Relaxed structures from a DFT study of Ru substituting for Sc at the coincidence interface of Al3Sc(111) with N-terminated wurtzite AlN(000-1)

They can include metastable forms and reference structures, such as a clean host or a free molecule. Learned potentials proposed many of the starting structures, and made any amorphous part.

A periodic cell (Al133N52RuSc26), relaxed in r2SCAN with the first 42 atoms held:
212
Lattice="11.5584 0 0 -5.7792 10.0099 0 0.4357 -1.8215 26.6868" pbc="T T T"
Al 9.463 2.091 21.524
N 1.896 -0.734 21.646
N 5.02 0.044 21.645
N 8.093 0.797 21.587
N -0.288 1.554 21.588
N 5.932 3.157 21.632
N -2.54 3.924 21.591
N 0.586 4.606 21.641
N 3.678 5.422 21.628
N -1.651 6.96 21.646
N 4.521 8.515 21.634
N 2.839 2.342 21.706
N 6.767 6.238 21.708
N 1.432 7.695 21.701
Al 0.093 -0.245 22.242
Al 3.24 0.523 22.241
Al 6.345 1.363 22.238
Al 4.173 3.673 22.249
Al -1.172 5.153 22.244
Al 1.919 5.875 22.246
Al 4.947 6.727 22.242
Al -3.413 7.491 22.241
Al -0.34 8.261 22.237
Al 8.54 -0.987 22.253
Al 1.031 2.829 22.266
Al 7.252 4.425 22.26
Al 2.216 -0.417 24.783
Al 5.123 -0.433 24.786
Al 5.075 4.538 24.823
Al 2.209 4.629 24.821
Al -2.12 7.066 24.789
Al 3.72 7.064 24.816
Al 8.05 -0.421 24.884
Al 10.939 -0.405 24.853
Al 6.552 2.018 24.858
Al 0.74 2.106 24.886
Sc 3.612 2.074 24.883
Al 7.989 4.525 24.888
Al -0.712 4.599 24.859
Sc 6.587 7.032 24.88
Sc 0.801 7.121 24.885
Sc 9.444 2.069 24.973
Al 3.249 2.221 0.549
Al 4.686 4.715 0.533
Al 0.342 7.242 0.531
Al -3.974 9.746 0.545
Al -1.101 9.737 0.548
Al 1.825 9.735 0.546
Al 4.705 9.743 0.531
Sc 6.143 2.197 0.591
Al 9.045 2.22 0.586
Sc 0.38 2.254 0.592
Al 7.561 4.716 0.587
Al -1.095 4.752 0.586
Al 1.787 4.753 0.551
Sc -2.568 7.243 0.592
Sc 3.245 7.234 0.587
Al 6.12 7.214 0.55
Al 0.372 0.573 2.947
Sc 3.257 0.566 2.941
Al 6.149 0.563 2.94
Sc 9.043 0.557 2.938
Al 1.813 3.069 2.946
Al 4.704 3.057 2.949
Sc 0.369 5.579 2.934
Al 3.253 5.568 2.943
Sc 6.132 5.563 2.936
Al -3.977 8.073 2.936
Al -1.087 8.075 2.939
Al 1.817 8.074 2.937
Al 4.699 8.067 2.941
Al -1.073 3.069 2.97
Al 7.588 3.058 2.971
Al -2.531 5.567 2.965
Al 1.819 1.409 5.336
Al 4.73 1.408 5.331
Al 7.608 1.397 5.346
Al 10.492 1.4 5.339
Al 0.38 3.906 5.332
Sc 3.27 3.905 5.31
Al 6.157 3.9 5.342
Al -1.065 6.407 5.32
Al 1.831 6.411 5.317
Al 4.712 6.401 5.329
Al 7.587 6.399 5.321
Al -2.515 8.906 5.313
Sc 0.382 8.909 5.288
Al 3.269 8.914 5.328
Sc 6.154 8.908 5.301
Sc 9.048 3.901 5.376
Al 4.67 -0.268 7.671
Al 7.561 -0.29 7.697
Al 1.85 -0.211 7.696
Al 10.514 -0.239 7.698
Al 3.322 2.192 7.718
Al -1.069 4.748 7.736
Al 1.874 4.723 7.692
Al 4.74 4.71 7.713
Al 7.613 4.739 7.739
Sc -2.549 7.215 7.672
Al 0.36 7.238 7.66
Sc 3.272 7.242 7.724
Al 6.162 7.28 7.689
Sc 6.208 2.23 7.783
Al 9.051 2.24 7.757
Sc 0.377 2.296 7.753
Al -1.182 8.1 9.896
Al 5.936 0.386 10.048
Al 2.126 3 10.013
Al 3.361 5.546 10.033
Al -3.988 8.326 10.032
Sc 8.975 0.526 10.076
Al 0.534 0.719 10.059
Sc 0.459 5.49 10.054
Sc 6.242 5.702 10.07
Al 1.766 8.011 10.077
Al 4.705 8.123 10.068
Al 4.853 2.962 10.229
Al -2.479 5.56 10.165
Al -0.988 3.073 10.325
Al 7.67 3.093 10.267
Sc 3.277 0.605 11.978
Ru 3.515 4.022 11.995
Sc 0.175 -0.773 12.331
Al -3.07 7.388 12.316
Sc 0.015 8.378 12.319
Al 6.438 1.495 12.355
Al 9.56 1.72 12.41
Al 1.1 3.034 12.401
Al 6.567 4.305 12.387
Al -0.999 5.484 12.401
Al 4.727 6.427 12.409
Al 3.02 8.854 12.41
Al 1.932 5.976 12.488
N 3.228 0.546 14.156
N 7.165 4.375 14.23
N -3.453 7.462 14.244
N 6.359 1.324 14.288
N 9.45 2.066 14.269
N 0.959 2.863 14.307
N 4.077 3.639 14.342
N -1.24 5.15 14.278
N 4.983 6.683 14.334
N 0.119 -0.253 14.37
N 1.854 5.951 14.417
N -0.306 8.266 14.38
N 2.78 9.011 14.366
Al 1.934 -0.733 14.812
Al 4.986 0.057 14.806
Al -0.322 1.551 14.847
Al 2.788 2.353 14.752
Al 5.822 3.112 14.832
Al 8.965 3.872 14.777
Al 6.766 6.189 14.797
Al -1.661 6.978 14.815
Al 8.113 0.791 14.864
Al 0.538 4.649 14.874
Al 3.642 5.383 14.855
Al 1.454 7.736 14.913
Al 4.549 8.47 14.883
N 1.918 -0.745 16.722
N 4.99 0.054 16.722
N 2.77 2.321 16.7
N 5.883 3.116 16.737
N -2.57 3.872 16.724
N 6.784 6.194 16.712
N -1.673 6.959 16.727
N 8.12 0.813 16.783
N -0.348 1.573 16.773
N 0.544 4.643 16.764
N 3.66 5.42 16.777
N 1.442 7.738 16.795
N 4.554 8.486 16.775
Al 8.558 -1.01 17.302
Al 0.127 -0.248 17.254
Al 3.222 0.555 17.284
Al 6.314 1.329 17.275
Al 9.446 2.095 17.321
Al 1.022 2.85 17.272
Al 4.094 3.615 17.266
Al 7.205 4.408 17.265
Al -1.225 5.172 17.269
Al 1.886 5.933 17.299
Al 5.004 6.687 17.291
Al -3.443 7.467 17.279
Al -0.343 8.258 17.271
N 8.542 -1.02 19.197
N 0.131 -0.253 19.163
N 3.224 0.548 19.195
N 6.312 1.326 19.174
N 1.049 2.849 19.178
N 4.119 3.619 19.183
N 7.212 4.433 19.171
N -1.205 5.184 19.17
N 1.886 5.926 19.203
N 5.006 6.706 19.198
N -3.442 7.471 19.191
N -0.336 8.255 19.189
N 9.454 2.094 19.318
Al 1.903 -0.746 19.739
Al 4.995 0.035 19.741
Al 8.039 0.739 19.684
Al -0.22 1.536 19.678
Al 5.895 3.134 19.734
Al -2.576 3.992 19.689
Al 0.573 4.635 19.74
Al 3.671 5.417 19.729
Al -1.659 6.974 19.739
Al 4.55 8.497 19.736
Al 2.819 2.343 19.771
Al 6.767 6.221 19.77
Al 1.429 7.704 19.761

A slab (Al133N52RuSc26, net moment 4.4 μB), relaxed in r2SCAN with the first 42 atoms held:
212
Lattice="11.5584 0 0 -5.7792 10.0099 0 0 0 37.7" pbc="T T F"
N 8.093 0.797 13.529
N -0.288 1.554 13.53
Al 9.463 2.091 13.466
N 9.018 3.924 13.533
N 5.02 0.044 13.587
N 2.839 2.342 13.647
N 5.932 3.157 13.574
N 0.586 4.606 13.583
N 3.678 5.422 13.57
N 6.767 6.238 13.65
N -1.651 6.96 13.588
N 1.432 7.695 13.643
N 4.521 8.515 13.576
N -3.883 9.276 13.588
Al 3.24 0.523 14.183
Al 6.345 1.363 14.18
Al 1.031 2.829 14.208
Al 4.173 3.673 14.19
Al 7.252 4.425 14.202
Al -1.172 5.153 14.186
Al 1.919 5.875 14.188
Al 4.947 6.727 14.184
Al -3.413 7.491 14.183
Al -0.34 8.261 14.179
Al 2.761 9.023 14.195
Al 5.872 9.765 14.184
Al -2.12 7.066 16.731
Al -3.563 9.593 16.725
Al -0.656 9.577 16.728
Al 6.552 2.018 16.8
Al 0.74 2.106 16.828
Sc 3.612 2.074 16.824
Al 5.075 4.538 16.765
Al 7.989 4.525 16.83
Al -0.712 4.599 16.801
Al 2.209 4.629 16.763
Sc 6.587 7.032 16.822
Sc 0.801 7.121 16.827
Al 3.72 7.064 16.758
Al 2.271 9.589 16.826
Al 5.16 9.605 16.795
Sc 9.444 2.069 16.915
Ru 3.216 7.2 5.277
N 2.073 6.092 6.212
N 4.873 6.784 6.328
N 2.856 8.87 6.319
N 3.234 0.551 6.543
N 6.359 1.28 6.519
N 1.029 2.857 6.529
N 4.148 3.594 6.526
N 7.213 4.388 6.527
N -1.23 5.173 6.534
N -3.472 7.48 6.509
N -0.363 8.248 6.506
N -5.648 9.812 6.572
N 9.469 2.076 6.749
Al 5.049 0.015 6.838
Al 8.103 0.807 6.774
Al -0.269 1.579 6.827
Al 2.787 2.396 6.841
Al 5.913 3.076 6.809
Al 8.988 3.919 6.807
Al 0.445 4.543 6.824
Al 6.761 6.138 6.77
Al -1.628 6.949 6.836
Al 1.314 7.824 6.946
Al -3.928 9.303 6.878
Al 3.776 5.282 6.959
Al 4.654 8.598 6.994
N 0.622 4.702 8.741
N 6.735 6.25 8.717
N 4.981 0.033 8.811
N 8.116 0.71 8.783
Al 9.452 2.071 8.758
N 2.812 2.306 8.809
N 5.914 3.104 8.815
N 3.676 5.442 8.821
N -1.707 6.974 8.804
N 1.459 7.713 8.806
N -3.847 9.264 8.814
N -0.304 1.586 8.916
N 9.004 3.894 8.882
N 4.549 8.496 8.862
Al 6.339 1.307 9.18
Al 1.045 2.873 9.187
Al 4.143 3.587 9.216
Al 7.214 4.417 9.161
Al -1.199 5.18 9.168
Al -0.367 8.249 9.22
Al -5.64 9.796 9.226
Al 3.24 0.543 9.297
Al 1.904 5.939 9.309
Al 5.004 6.72 9.31
Al -3.453 7.474 9.277
Al 2.78 8.986 9.313
N 6.33 1.322 11.148
N 7.21 4.453 11.145
N -1.17 5.186 11.14
N 3.231 0.544 11.222
N 1.06 2.878 11.158
N 4.129 3.629 11.174
N 1.903 5.936 11.21
N 5.01 6.706 11.213
N -3.446 7.466 11.205
N -0.323 8.245 11.18
N 2.762 8.981 11.21
N 5.914 9.754 11.169
Al -0.273 1.569 11.5
N 9.448 2.082 11.465
Al 9.005 3.937 11.494
Al 5.019 0.039 11.641
Al 8.076 0.775 11.581
Al 5.918 3.132 11.612
Al -1.651 6.953 11.636
Al 2.813 2.352 11.659
Al 0.572 4.635 11.657
Al 3.682 5.41 11.658
Al 6.779 6.206 11.692
Al 1.43 7.711 11.687
Al 4.559 8.511 11.658
Al -3.883 9.269 11.662
Sc 0.805 0.429 19.22
Al 3.676 0.389 19.168
Sc 6.567 0.366 19.222
Al 9.47 0.384 19.203
Al -0.662 2.932 19.204
Al 2.206 2.934 19.169
Al 5.119 2.896 19.151
Al 7.976 2.897 19.205
Sc -2.148 5.42 19.224
Al 0.766 5.409 19.15
Sc 3.669 5.411 19.224
Al 6.543 5.381 19.173
Al -3.548 7.925 19.17
Al -0.684 7.912 19.167
Al 2.255 7.909 19.171
Al 5.121 7.923 19.151
Sc 0.781 3.751 21.548
Sc -2.107 8.746 21.546
Al -0.654 1.237 21.567
Al 2.222 1.241 21.556
Al 5.114 1.232 21.552
Al 8.003 1.231 21.57
Al -2.115 3.746 21.568
Al 3.666 3.747 21.556
Sc 6.548 3.732 21.557
Al -3.562 6.242 21.563
Al -0.671 6.244 21.556
Al 2.234 6.242 21.561
Al 5.115 6.24 21.564
Al -4.995 8.747 21.558
Al 0.785 8.739 21.556
Sc 3.676 8.74 21.552
Al 0.778 2.07 23.92
Sc 3.665 2.078 23.911
Al 6.563 2.081 23.936
Sc 9.455 2.073 23.935
Al -0.66 4.571 23.928
Al 2.23 4.582 23.92
Al 5.112 4.579 23.923
Al 8 4.571 23.924
Al -2.109 7.076 23.913
Sc 0.787 7.077 23.925
Al 3.673 7.076 23.925
Sc 6.558 7.073 23.944
Al -3.562 9.578 23.904
Al -0.656 9.586 23.913
Al 2.233 9.579 23.938
Al 5.119 9.58 23.918
Al 3.665 0.384 26.231
Sc 0.778 0.391 26.285
Sc 6.57 0.42 26.283
Al 9.459 0.41 26.315
Al -0.684 2.895 26.323
Al 2.233 2.896 26.289
Al 5.13 2.937 26.267
Al 8.006 2.918 26.319
Sc -2.104 5.405 26.262
Al 0.784 5.416 26.287
Sc 3.661 5.418 26.307
Al 6.567 5.377 26.312
Al -3.546 7.896 26.292
Al -0.652 7.917 26.269
Al 2.22 7.912 26.312
Al 5.106 7.907 26.309
Al 4.978 1.323 28.447
Sc 0.797 3.722 28.6
Al -0.636 6.294 28.609
Al 0.79 8.632 28.622
Sc -2.073 8.786 28.621
Al 2.209 1.202 28.659
Al 8.187 1.359 28.666
Al 3.661 3.789 28.712
Al -3.533 6.199 28.656
Al 5.12 6.207 28.678
Al -4.972 8.73 28.673
Sc 3.662 8.744 28.666
Al -0.654 1.239 28.839
Sc 6.537 3.696 28.788
Al -2.055 3.773 28.814
Al 2.171 6.246 28.836
Al 6.452 0.529 30.453
Sc 3.86 1.935 30.94
Al -2.104 6.896 30.914
Al 0.95 1.935 31.02
Al -0.234 5.074 30.951
Sc 6.621 6.927 31.012
Al 3.763 6.995 30.961
Al 5.288 9.503 30.989
Al 2.294 4.432 31.122
Al -3.594 9.489 31.064
Al 4.926 4.611 31.176

A slab (Al133N52RuSc26, net moment 6.4 μB), relaxed in r2SCAN with the first 42 atoms held:
212
Lattice="11.5584 0 0 -5.7792 10.0099 0 0 0 37.7" pbc="T T F"
N 8.093 0.797 13.529
N -0.288 1.554 13.53
Al 9.463 2.091 13.466
N 9.018 3.924 13.533
N 5.02 0.044 13.587
N 2.839 2.342 13.647
N 5.932 3.157 13.574
N 0.586 4.606 13.583
N 3.678 5.422 13.57
N 6.767 6.238 13.65
N -1.651 6.96 13.588
N 1.432 7.695 13.643
N 4.521 8.515 13.576
N -3.883 9.276 13.588
Al 3.24 0.523 14.183
Al 6.345 1.363 14.18
Al 1.031 2.829 14.208
Al 4.173 3.673 14.19
Al 7.252 4.425 14.202
Al -1.172 5.153 14.186
Al 1.919 5.875 14.188
Al 4.947 6.727 14.184
Al -3.413 7.491 14.183
Al -0.34 8.261 14.179
Al 2.761 9.023 14.195
Al 5.872 9.765 14.184
Al -2.12 7.066 16.731
Al -3.563 9.593 16.725
Al -0.656 9.577 16.728
Al 6.552 2.018 16.8
Al 0.74 2.106 16.828
Sc 3.612 2.074 16.824
Al 5.075 4.538 16.765
Al 7.989 4.525 16.83
Al -0.712 4.599 16.801
Al 2.209 4.629 16.763
Sc 6.587 7.032 16.822
Sc 0.801 7.121 16.827
Al 3.72 7.064 16.758
Al 2.271 9.589 16.826
Al 5.16 9.605 16.795
Sc 9.444 2.069 16.915
N 3.24 0.551 6.541
N 4.124 3.631 6.534
N 1.892 5.927 6.54
N 5.008 6.716 6.501
N -3.433 7.481 6.542
N -0.328 8.248 6.52
N 6.351 1.312 6.553
N 0.998 2.846 6.591
N 7.237 4.399 6.554
N -1.214 5.17 6.565
N 2.786 9.017 6.559
N 5.895 9.795 6.617
Al 5.07 0.016 6.835
N 9.462 2.089 6.815
Al 0.518 4.604 6.85
Al -1.601 6.952 6.842
Al 4.616 8.488 6.845
Al 8.087 0.833 6.873
Al -0.296 1.562 6.86
Al 2.733 2.362 6.864
Al 5.918 3.053 6.857
Al 9.06 3.909 6.876
Al 3.721 5.474 6.853
Al 6.728 6.217 6.851
Al 1.394 7.744 6.859
Al -3.928 9.295 6.878
N 4.982 0.037 8.81
Al 9.452 2.083 8.833
N 2.843 2.329 8.798
N 5.895 3.166 8.797
N 0.59 4.684 8.816
N 3.657 5.402 8.799
N 6.806 6.215 8.793
N -1.682 6.985 8.814
N 1.465 7.715 8.797
N 4.523 8.494 8.816
N -3.842 9.263 8.815
N 8.104 0.757 8.889
N 8.976 3.917 8.889
N -0.308 1.581 8.968
Al 6.318 1.326 9.183
Al 1.042 2.875 9.185
Al -1.202 5.192 9.195
Al 5 6.709 9.203
Al -0.334 8.254 9.205
Al 5.893 9.766 9.171
Al 3.244 0.541 9.296
Al 4.126 3.63 9.287
Al 7.218 4.434 9.29
Al 1.899 5.936 9.291
Al -3.424 7.479 9.295
Al 2.779 8.988 9.296
N 6.309 1.343 11.149
N 3.227 0.55 11.217
N 1.07 2.87 11.162
N 4.128 3.632 11.204
N 7.208 4.443 11.202
N -1.182 5.19 11.159
N 1.904 5.939 11.21
N 5.007 6.704 11.169
N -3.436 7.474 11.218
N -0.317 8.253 11.18
N 2.762 8.981 11.21
N 5.909 9.738 11.151
Al 8.073 0.78 11.544
Al -0.274 1.557 11.456
N 9.448 2.096 11.456
Al 5.015 0.04 11.64
Al 9.009 3.947 11.551
Al 0.578 4.636 11.643
Al -1.644 6.965 11.643
Al 4.556 8.501 11.639
Al 2.809 2.349 11.679
Al 5.908 3.13 11.657
Al 3.682 5.429 11.652
Al 6.768 6.224 11.681
Al 1.436 7.714 11.678
Al -3.891 9.273 11.657
Al 0.766 5.407 19.149
Al 5.121 7.923 19.15
Sc 0.805 0.43 19.226
Al 3.676 0.389 19.167
Sc 6.566 0.368 19.222
Al 9.47 0.384 19.202
Al -0.661 2.932 19.204
Al 2.207 2.934 19.17
Al 5.119 2.894 19.151
Al 7.974 2.897 19.205
Sc -2.148 5.419 19.223
Sc 3.67 5.409 19.225
Al 6.543 5.381 19.172
Al -3.548 7.926 19.168
Al -0.685 7.913 19.165
Al 2.256 7.91 19.169
Sc 0.781 3.753 21.549
Sc -2.107 8.744 21.544
Al -0.655 1.239 21.569
Al 2.227 1.242 21.564
Al 5.115 1.232 21.557
Al 8.001 1.232 21.57
Al -2.117 3.747 21.569
Al 3.668 3.741 21.56
Sc 6.547 3.734 21.556
Al -3.562 6.241 21.559
Al -0.675 6.245 21.551
Al 2.233 6.242 21.554
Al 5.114 6.236 21.562
Al -4.993 8.75 21.559
Al 0.783 8.745 21.554
Sc 3.676 8.738 21.552
Al 0.781 2.071 23.922
Sc 3.671 2.075 23.93
Al 6.563 2.079 23.944
Sc 9.454 2.074 23.931
Al -0.669 4.571 23.924
Al 2.232 4.575 23.918
Al 5.119 4.566 23.939
Al 7.996 4.567 23.932
Al -2.113 7.072 23.912
Sc 0.787 7.077 23.899
Al 3.676 7.072 23.923
Sc 6.556 7.072 23.929
Al -3.555 9.58 23.918
Al -0.655 9.588 23.913
Al 2.228 9.588 23.93
Al 5.119 9.581 23.924
Al 0.779 5.405 26.246
Al -0.651 7.911 26.235
Sc 0.786 0.402 26.292
Al 3.682 0.408 26.276
Sc 6.566 0.408 26.297
Al 9.453 0.427 26.308
Al -0.691 2.891 26.311
Al 2.222 2.9 26.287
Al 5.115 2.901 26.331
Al 7.994 2.905 26.346
Sc -2.121 5.399 26.284
Sc 3.671 5.405 26.301
Al 6.556 5.396 26.325
Al -3.561 7.901 26.27
Al 2.226 7.914 26.272
Al 5.12 7.911 26.289
Al -0.681 6.243 28.522
Sc -2.083 8.725 28.55
Sc 0.764 3.745 28.587
Al 2.224 6.259 28.62
Al 0.817 8.756 28.641
Sc 3.685 8.766 28.615
Al 2.245 1.222 28.698
Al 5.198 1.192 28.743
Al 3.641 3.777 28.726
Al -3.52 6.204 28.711
Al 5.057 6.25 28.719
Al -4.971 8.749 28.677
Al -0.687 1.252 28.815
Al 8.046 1.296 28.763
Al -2.134 3.713 28.828
Sc 6.499 3.768 28.786
Ru 0.636 6.999 30.425
Al -0.601 4.824 30.92
Al 0.866 2.022 31.03
Sc 3.802 2.056 31.027
Sc 6.562 7.014 31.019
Al -1.996 7.072 31.029
Al 3.434 7.144 31.008
Al -0.46 9.375 31.023
Al 5.291 9.586 31
Al 2.119 4.712 31.053
Al -3.486 9.545 31.087
Al 4.787 4.764 31.154

A slab (Al133N52RuSc26, net moment 4.5 μB), relaxed in r2SCAN with the first 42 atoms held:
212
Lattice="11.5584 0 0 -5.7792 10.0099 0 0 0 37.7" pbc="T T F"
N 8.093 0.797 13.529
N -0.288 1.554 13.53
Al 9.463 2.091 13.466
N 9.018 3.924 13.533
N 5.02 0.044 13.587
N 2.839 2.342 13.647
N 5.932 3.157 13.574
N 0.586 4.606 13.583
N 3.678 5.422 13.57
N 6.767 6.238 13.65
N -1.651 6.96 13.588
N 1.432 7.695 13.643
N 4.521 8.515 13.576
N -3.883 9.276 13.588
Al 3.24 0.523 14.183
Al 6.345 1.363 14.18
Al 1.031 2.829 14.208
Al 4.173 3.673 14.19
Al 7.252 4.425 14.202
Al -1.172 5.153 14.186
Al 1.919 5.875 14.188
Al 4.947 6.727 14.184
Al -3.413 7.491 14.183
Al -0.34 8.261 14.179
Al 2.761 9.023 14.195
Al 5.872 9.765 14.184
Al -2.12 7.066 16.731
Al -3.563 9.593 16.725
Al -0.656 9.577 16.728
Al 6.552 2.018 16.8
Al 0.74 2.106 16.828
Sc 3.612 2.074 16.824
Al 5.075 4.538 16.765
Al 7.989 4.525 16.83
Al -0.712 4.599 16.801
Al 2.209 4.629 16.763
Sc 6.587 7.032 16.822
Sc 0.801 7.121 16.827
Al 3.72 7.064 16.758
Al 2.271 9.589 16.826
Al 5.16 9.605 16.795
Sc 9.444 2.069 16.915
Ru 0.996 9.447 5.257
N -0.219 8.358 6.329
N 2.624 9.086 6.345
N 6.393 1.155 6.379
N 3.21 0.539 6.507
N 4.154 3.588 6.509
N 1.921 5.898 6.518
N 5.002 6.701 6.497
N -3.423 7.487 6.504
N 1.008 2.845 6.571
N 7.261 4.377 6.579
N -1.189 5.178 6.582
N 5.866 9.792 6.553
Al 5.984 3.085 6.776
Al 3.681 5.45 6.827
Al 6.748 6.147 6.817
Al -1.621 6.931 6.806
Al 4.605 8.477 6.779
Al -3.919 9.332 6.83
Al -0.332 1.526 6.91
N 9.463 2.112 6.865
Al 2.801 2.277 6.861
Al 9.029 3.939 6.881
Al 0.569 4.692 6.854
Al 4.892 0.08 6.964
Al 8.158 0.849 7.029
Al 1.509 7.586 6.958
N 5.88 3.049 8.732
N -1.634 7.039 8.744
N 4.481 8.503 8.748
N 5.013 0.024 8.846
N 2.799 2.354 8.798
N 0.597 4.618 8.822
N 3.711 5.377 8.804
N 6.807 6.239 8.78
N 1.439 7.728 8.828
N -3.878 9.241 8.804
N 8.099 0.78 8.936
N -0.265 1.579 8.915
Al 9.486 2.12 8.938
N 9.016 3.926 8.968
Al 7.207 4.414 9.139
Al 3.205 0.535 9.232
Al -1.176 5.203 9.167
Al 1.928 5.894 9.224
Al 5.009 6.713 9.178
Al 5.886 9.743 9.17
Al 6.316 1.312 9.312
Al 1.049 2.865 9.306
Al 4.137 3.606 9.273
Al -3.423 7.482 9.271
Al -0.319 8.258 9.315
Al 2.77 8.986 9.32
N 7.187 4.429 11.137
N -1.167 5.213 11.146
N 5.897 9.734 11.145
N 3.223 0.545 11.188
N 6.31 1.334 11.206
N 1.064 2.855 11.216
N 4.137 3.617 11.196
N 1.911 5.928 11.179
N 5.008 6.715 11.158
N -3.42 7.465 11.202
N -0.319 8.25 11.223
N 2.765 8.974 11.217
N 9.463 2.081 11.425
Al -0.26 1.536 11.543
Al 9.003 3.95 11.452
Al 8.081 0.768 11.572
Al 0.579 4.646 11.648
Al 3.689 5.424 11.631
Al 6.771 6.208 11.643
Al -3.889 9.262 11.64
Al 4.996 0.039 11.665
Al 2.823 2.339 11.686
Al 5.914 3.142 11.667
Al -1.649 6.957 11.671
Al 1.446 7.693 11.686
Al 4.558 8.491 11.654
Sc 0.805 0.428 19.22
Al 3.676 0.389 19.167
Sc 6.567 0.366 19.222
Al 9.471 0.384 19.203
Al -0.663 2.932 19.204
Al 2.206 2.934 19.169
Al 5.119 2.895 19.15
Al 7.976 2.897 19.205
Sc -2.148 5.42 19.224
Al 0.766 5.409 19.15
Sc 3.669 5.41 19.224
Al 6.543 5.381 19.173
Al -3.548 7.925 19.17
Al -0.684 7.912 19.167
Al 2.255 7.909 19.17
Al 5.121 7.922 19.151
Sc 0.782 3.751 21.547
Sc -2.107 8.746 21.545
Al -0.654 1.237 21.566
Al 2.223 1.24 21.556
Al 5.114 1.231 21.552
Al 8.003 1.23 21.57
Al -2.115 3.746 21.568
Al 3.666 3.747 21.556
Sc 6.548 3.731 21.557
Al -3.561 6.242 21.563
Al -0.671 6.244 21.556
Al 2.234 6.242 21.561
Al 5.115 6.239 21.563
Al -4.995 8.746 21.557
Al 0.785 8.739 21.556
Sc 3.676 8.74 21.551
Al 0.778 2.07 23.92
Sc 3.665 2.078 23.911
Al 6.563 2.08 23.936
Sc 9.456 2.073 23.934
Al -0.66 4.571 23.928
Al 2.23 4.581 23.919
Al 5.112 4.579 23.922
Al 8 4.571 23.924
Al -2.109 7.076 23.913
Sc 0.788 7.077 23.924
Al 3.673 7.076 23.925
Sc 6.558 7.073 23.944
Al -3.562 9.578 23.903
Al -0.655 9.586 23.913
Al 2.233 9.579 23.938
Al 5.119 9.58 23.917
Al 3.665 0.384 26.231
Sc 0.778 0.39 26.284
Sc 6.57 0.419 26.283
Al 9.459 0.41 26.315
Al -0.684 2.895 26.323
Al 2.234 2.895 26.289
Al 5.13 2.937 26.266
Al 8.007 2.918 26.319
Sc -2.104 5.405 26.262
Al 0.784 5.416 26.287
Sc 3.661 5.418 26.306
Al 6.567 5.377 26.311
Al -3.546 7.896 26.292
Al -0.652 7.917 26.268
Al 2.22 7.912 26.312
Al 5.107 7.907 26.308
Al 4.978 1.323 28.446
Sc 0.797 3.722 28.6
Al -0.636 6.294 28.609
Al 0.79 8.632 28.621
Sc -2.072 8.786 28.62
Al 2.209 1.202 28.659
Al 8.187 1.359 28.666
Al 3.661 3.789 28.712
Al -3.532 6.199 28.656
Al 5.12 6.207 28.677
Al -4.972 8.729 28.672
Sc 3.662 8.744 28.666
Al -0.654 1.238 28.838
Sc 6.538 3.696 28.788
Al -2.055 3.773 28.814
Al 2.172 6.246 28.835
Al 6.452 0.529 30.453
Sc 3.861 1.935 30.939
Al -2.103 6.896 30.914
Al 0.95 1.934 31.02
Al -0.235 5.072 30.951
Sc 6.621 6.927 31.011
Al 3.763 6.995 30.96
Al 5.289 9.503 30.989
Al 2.294 4.432 31.121
Al -3.593 9.488 31.064
Al 4.925 4.611 31.176
